Task: estimate the DFT (PBEsol) result for Ta$_{5}$TiN$_{6}$ [No. 44].
Answer: ΔE$_{f}$ -1.41 eV/atom

Task: estimate the r2SCAN+D3(BJ) result for TaPt$_{2}$S$_{3}$Te$_{2}$Se [No. 8].
Answer: ΔE$_{f}$ -0.57 eV/atom

Q: What does DFT-LDA give for Cs$_{2}$NaInBr$_{5}$Cl [No. 107]?
A: The ΔE$_{f}$ is -1.78 eV/atom.

Q: What does DFT-LDA give for HgPb2Sn2Te5 [Imm2] (remark: doubtful: it includes the strain energy of another functional's geometry)?
A: The ΔE$_{f}$ is -0.23 eV/atom.

Q: What does PET-OMat-S+D3(BJ) (machine-learned potential) give for WSe$_{2}$ (tungsten diselenide) [No. 186]?
A: The ΔE$_{f}$ is -0.55 eV/atom.
In experiments on WSe2 (P63/mmc), the formation enthalpy is -185.5 kJ/mol, or -0.6409 eV/atom (powder, 298.15 K, fluorine combustion calorimetry).

Task: estimate the PET-OMat-S (machine-learned potential) result for La$_{2}$CuSi$_{3}$ [No. 187].
Answer: ΔE$_{f}$ -0.67 eV/atom

Q: What does hybrid DFT (HSE06) give for KCdP [No. 194]?
A: The ΔE$_{f}$ is -0.40 eV/atom.

Q: What does optB88-vdW give for Mg$_{3}$Hg$_{2}$ZnS$_{6}$ [No. 156] (remark: doubtful: it includes the strain energy of another functional's geometry)?
A: The ΔE$_{f}$ is -1.03 eV/atom.

Q: What does DFT-LDA give for In2Al2SSe3 [Cm] (remark: doubtful: it includes the strain energy of another functional's geometry)?
A: The ΔE$_{f}$ is -0.64 eV/atom.

Q: What does hybrid DFT (HSE06) give for Hf$_{2}$CoZnGe$_{2}$ [No. 156]?
A: The ΔE$_{f}$ is -0.40 eV/atom.

Q: What does DFT (PBEsol) give for Al2B4As3PSb2 [Cm]?
A: The ΔE$_{f}$ is 0.08 eV/atom.

Q: What does DFT (PBEsol) give for Ir5RhSi4 [C2/m]?
A: The ΔE$_{f}$ is -0.69 eV/atom.

Q: What does hybrid DFT (HSE06) give for TaAu [No. 67]?
A: The ΔE$_{f}$ is -0.10 eV/atom.

Task: estimate the mBEEF result for Na$_{2}$In$_{3}$Br$_{5}$ [No. 12] (remark: doubtful: it includes the strain energy of another functional's geometry).
Answer: ΔE$_{f}$ -1.17 eV/atom

Task: estimate the DFT (r2SCAN) result for Ce2Ru2Zn [Immm].
Answer: ΔE$_{f}$ -0.38 eV/atom

Q: What does vdW-DF-cx give for In$_{3}$Al$_{4}$As$_{7}$ [No. 160] (remark: doubtful: it includes the strain energy of another functional's geometry)?
A: The ΔE$_{f}$ is -0.30 eV/atom.

Task: estimate the DFT-LDA result for Cu$_{3}$PS$_{4}$ (copper thiophosphate) [No. 215].
Answer: ΔE$_{f}$ -0.38 eV/atom

Task: estimate the DFT (PBEsol) result for RbCsO [No. 216].
Answer: ΔE$_{f}$ -0.99 eV/atom

Q: What does hybrid DFT (HSE06) give for Hf$_{4}$Nb$_{4}$MgIn [No. 65]?
A: The ΔE$_{f}$ is -0.07 eV/atom.

Task: estimate the vdW-DF3-opt2 result for Mg2LaZn4 [I4/mmm].
Answer: ΔE$_{f}$ -0.26 eV/atom

Task: estimate the hybrid DFT (HSE06) result for TaIr [P4/mmm].
Answer: ΔE$_{f}$ -0.73 eV/atom

Q: What does r2SCAN+D3(BJ)-ATM+SOC give for stannite-type Cu$_{2}$CdGeTe$_{4}$?
A: The ΔE$_{f}$ is -0.20 eV/atom.

Task: estimate the DFT-LDA result for baddeleyite-type NbNO [P21/c].
Answer: ΔE$_{f}$ -2.13 eV/atom

Task: estimate the hybrid DFT (HSE06) result for Co$_{4}$RuWSi$_{4}$ [No. 65].
Answer: ΔE$_{f}$ 0.07 eV/atom